Computed values

Compound; System; Method; Remark; Result
monoclinic P21/c ZrO2 doped with 6.25% Si on the cation sites; on a (111) polar-phase template at -2% epitaxial strain, in its own energetically favored orientation, one Zr30Si2O64 quasirandom configuration; r2SCAN; "not checked against measurements; the monoclinic phase is strongly distorted"; "shortest lattice parameter of the pseudocubic cell 5.045 angstrom; median of the three pseudocubic lattice parameters 5.213 angstrom; longest edge of the pseudocubic cell 5.397 angstrom"
gaseous IrH2F2⁺; triplet, rearranged, cation of: difluorodihydridoiridium; B2GP-PLYP-D3(BJ)//ωB97X-D3(BJ); the singlet is spin-contaminated, so the true gap is probably about twice this; triplet-to-singlet electronic energy change 0.30 eV
a free-standing (100) film of 8 cation layers cut from monoclinic (P21/c) ZrO2; bare; one-shot HSE06 on r²SCAN+rVV10 orbitals and geometries; "not checked against measurements; the k-mesh can miss a band edge"; "ionisation energy (mean of both faces) 8.26 eV; mean electron affinity of the two faces 3.15 eV; computed bandgap (counting any surface states) 5.11 eV"
bare Co(0001); "surface Co atom (bonded to 2 H and 9 Co; 0.1 Å above the adsorbate-free surface's top heavy atom) beside reacted CoCp2 (split into C10H8Co (on Co) and 2 × H (on Co)), coverage 1.19 per nm²"; r²SCAN ΔSCF on r²SCAN+rVV10 geometries; "its lab check passed, but had no case like this; other products may be lower; about the mean of a spin-split line"; "E_B(Co 2p3/2) − E_B(substrate Co 2p3/2) -0.06 eV; initial-state component of the Co 2p3/2 binding energy shift with respect to the substrate line -0.08 eV; final-state contribution to the Co 2p3/2 core-level shift relative to the substrate peak 0.02 eV"
MoOCl4(a) → MoCl4(a) + O(a) on the Mo(110) surface with a preadsorbed hydrogen density of 5.3 atoms/nm²; A = 1.12 nm²; RPBE//rev-vdW-DF2; "an adsorbed state may be short-lived; it may split as it lands; the saddle has no imaginary mode on a rigid slab; the top lies below the separated reactants or products"; barrier height from the adsorbed reactant to the transition state -0.03 eV
a-InGaZnO4; "Zn atom (bonded to 4 O; 3.97 Å from the defect) at an O vacancy (charge 0; the missing O was bonded to 1 In, 1 Ga and 1 Zn; nearest metals In at 1.4 Å, Ga at 1.6 Å, Zn at 2.3 Å, Zn at 2.8 Å and Zn at 3.0 Å)"; LAK on r²SCAN geometries; "such values missed their lab check; a learned potential made the glass"; zinc-67 quadrupolar coupling C_Q -26.8 MHz
amorphous HfO2 with a surface OH density of 6.7 nm⁻²; "Hf atom (in C6H18HfN3; bonded to 3 N, and to 2 O of the surface) of the adsorbed product of the step O-H* + Hf(NMe2)4 → O-Hf(NMe2)3* + HNMe2, adsorption density 0.84 nm⁻²"; r²SCAN ΔSCF on r²SCAN+rVV10 geometries; "its lab check passed, but had no case like this; one small patch, and a learned potential made the glass; its calibration, in a metal, may not carry over; the product may have lower forms; less sure for a transition metal in a compound"; hafnium 4f7/2 ionisation energy referred to the adsorbate-free surface's vacuum level after calibration against a single measured line 19.99 eV
amorphous In-Ga-Zn-O (In:Ga:Zn = 5:1:6); "Ga atom (bonded to 4 O; 3.09 Å from the defect) at interstitial H (charge -1; as H on metal; nearest metals Zn at 1.7 Å, In at 2.0 Å, In at 2.6 Å, Zn at 3.0 Å and Ga at 3.1 Å)"; LAK on r²SCAN geometries; "such values missed their lab check; a learned potential made the glass; usually not the lowest form at this charge"; C_Q (e²qQ/h) of ⁷¹Ga -15.1 MHz
Al(CH3)Cp adsorbed on Al-terminated Al3Ti(110); -; rev-vdW-DF2; -; "shortest adsorbate-to-substrate Al–Ti bond distance 2.71 angstrom; shortest Al-Al bond length at the adsorbate/surface interface 2.76 angstrom; shortest adsorbate-to-substrate C–Al bond distance 2.40 angstrom; longest Al-C bond length in the adsorbate 2.52 angstrom; longest C–C bond in the adsorbed species 1.44 angstrom"
α-cristobalite SiO2(101) surface with 4.9 NH2 groups per nm²; -; PBEsol ΔSCF on r²SCAN+rVV10 geometries; "its lab check passed, but had no case like this; one of several forms of this termination; the surface is metastable, as it has a lower form"; "Si 2p3/2 binding energy (interior line, about 4 Å deep, referenced to the vacuum level, calibrated to one measured line) 106.80 eV; O 1s binding energy (interior line, about 4 Å deep, referenced to the vacuum level, calibrated to one measured line) 536.35 eV"
reaction Al(CH3CH(CH2)CH3)(EtCp)* → Al(EtCp)* + CH3CH(CH2)CH3* on Al/Co-terminated CoAl(110); -; RPBE//rev-vdW-DF2; "this method puts whole depositions too far uphill; the program warned about an electronic state"; Δ_rE for separately adsorbed species -0.21 eV
freestanding Hf0.5Zr0.5O2 membrane with (011) faces and 8 cation layers, derived from the polar oIII polymorph (Pca2_1); polarization along the c axis, alternating Hf/Zr layers, per 37 Å² surface cell: 1 adsorbed H2O per side, 1 H⁺ moved from the positive to the negative side; r²SCAN+rVV10; not checked against measurements; "average M–O_2c bond length on the positive polar face 1.99 angstrom; average q_Bader of O bound to 2 cations (P+ face) -1.25 e; average M–O_3c bond length on the positive polar face 2.10 angstrom; average q_Bader of O bound to 3 cations (P+ face) -1.30 e; d_avg(OH–cation) for 1-coordinate OH at the positive polar surface 1.93 angstrom; mean net charge from Bader analysis of OH with 1 cation neighbour on the polarisation's positive face -0.63 e"